Compound, Symmetry, System, Theory, Remark, E_f [eV]
Mg3IrCu2, P-3m1, "neutral Mg vacancy (next to 7 Cu, 1 Ir and 6 Mg), 48-atom cell, from the pure elements", rev-vdW-DF2, doubtful: it includes the strain energy of another functional's geometry, 1.32
InGa2B2As5, Cm, "neutral interstitial In (In_i), supercell size: 30 atoms, reference: pure elements", DFT-PBEsol, -, 1.15
BaOsCoO6, P312, "neutral H interstitial, 27-atom cell, from the pure elements", DFT-PBEsol, -, -0.33
Ti2Ir2CoCuAl2, P-4m2, "neutral vacancy on the Co sublattice (V_Co), supercell size: 32 atoms, reference: pure elements", DFT (r2SCAN), -, 0.92